Calculations on the (010) surface of TiWNi2Si2 (P21/m) (3.6 Å film) with HISS yield a theoretical bandgap of 0.00 eV. Calculations on Cs2HgClBr3 (Immm) with HISS+SOC yield a theoretical bandgap of 2.70 eV.